First-principles data

the Σ11(113)[1-10] symmetric tilt GB in fcc Al was studied in DFT-r2SCAN, where its shortest aluminum-aluminum distance equals 2.67 angstrom.
the Σ19 (116)[1-10] symmetric tilt grain boundary in CsCl-type NiAl was studied in DFT-r2SCAN, where its shortest aluminum-aluminum distance equals 2.57 angstrom, its shortest Al–Ni interatomic distance equals 2.31 angstrom and its shortest nickel-nickel distance equals 2.52 angstrom.